DFT results

With PBEsol, we obtain for B-site Ni in zinc blende boron arsenide (q = +1) (remark: rough, as its electronic state depends on the k-points; the force constants are rough; sensitive to a small gap between the defect's levels) a longitudinal force constant ΦL(Ni–As) for the 4 As atoms nearest to Ni of 9.9 eV/Å².